Nb substituting for Hf in full-Heusler HfNi2Sn in Fm-3m (1 in 8) was studied in DFT-LDA, where its density of states within about 0.4 eV of the Fermi energy equals 0.515 states/eV per atom.

The Ni_Al defect in Al4CoFe2 in I4/mmm (1 in 16) was studied in GGA-PBEsol (remark: doubtful: the average over energy may be far from the value at the Fermi level itself, and can even change the other way), where its density of states within about 0.4 eV of the Fermi energy equals 0.935 states/eV per atom.

The neutral Se_As defect (site 2 of 2) in Y8As4PSe3 in R-3m (32-atom cell) was studied in r2SCAN+D3(BJ)-ATM, where its density of states within about 0.4 eV of the Fermi energy equals 0.304 states/eV per atom.

Within v2-sregTM, a neutral Ge interstitial in Ca5Ge3 in I4/mcm (32-atom cell) (remark: doubtful: the average over energy may be far from the value at the Fermi level itself, and can even change the other way) is found to have a density of states within about 0.4 eV of the Fermi energy of 0.380 states/eV per atom.

Within r2SCAN meta-GGA, the As_S defect (site 1 of 6) in MoTaS3Te in Pm (1 in 12) is found to have a density of states within about 0.4 eV of the Fermi energy of 0.463 states/eV per atom.

Within GGA-PBEsol, the Sc_Nb defect in Mo2W5Nb in I4/mmm (1 in 4) is found to have a density of states within about 0.4 eV of the Fermi energy of 0.447 states/eV per atom.

The Cd_In defect in InPt2U2 in P4/mbm (25% Cd) was studied in GGA-PBEsol (remark: not the ground state), where its density of states within about 0.4 eV of the Fermi energy equals 2.438 states/eV per atom, its spin polarization near the Fermi level equals 62.55 %, its total spin moment m_s of the cell equals 13.75 μB and its max. atomic spin moment m_s equals 1.539 μB.

Within GGA-PBEsol, the Pb_Al defect in Al3PtLa2 in R-3m (1 in 12) is found to have a density of states within about 0.4 eV of the Fermi energy of 0.594 states/eV per atom.

Within optB88-vdW, the S_B defect in RhIrBaB2 in I-4m2 (1 in 10) is found to have a density of states within about 0.4 eV of the Fermi energy of 0.311 states/eV per atom.

Within r2SCAN meta-GGA, the neutral H_i defect in Pd2Sc3Ge4 in C2/m (27-atom cell) is found to have a density of states within about 0.4 eV of the Fermi energy of 0.337 states/eV per atom.

A neutral Mo vacancy (site 3 of 4) in Ti3Mo4RuN8 in Cm (32-atom cell) was studied in GGA-PBEsol, where its density of states within about 0.4 eV of the Fermi energy equals 0.372 states/eV per atom.

Within MS0, the neutral C_i defect in AuMgBa in P-6m2 (24-atom cell) is found to have a density of states within about 0.4 eV of the Fermi energy of 0.625 states/eV per atom.

Within r2SCAN meta-GGA, Na substituting for Sr in SrZnF5 in C2/c (1 in 4) (remark: doubtful: the average over energy may be far from the value at the Fermi level itself, and can even change the other way) is found to have a density of states within about 0.4 eV of the Fermi energy of 0.642 states/eV per atom.

The neutral Se_B defect in Y5BSe4 in I4/m (40-atom cell) was studied in r2SCAN meta-GGA, where its density of states within about 0.4 eV of the Fermi energy equals 0.357 states/eV per atom.

Within GGA-PBEsol, Ag3CuPt6W2 in I4mm is found to have a density of states within about 0.4 eV of the Fermi energy of 0.623 states/eV per atom and a ΔE_mix vs. P4/mmm WPt3Cu2 and P4/mmm WPt3Ag2 of 14.79 meV per atom.

Within GGA-PBEsol, Mo2LaSi2C in P4/mmm is found to have a density of states within about 0.4 eV of the Fermi energy of 0.512 states/eV per atom.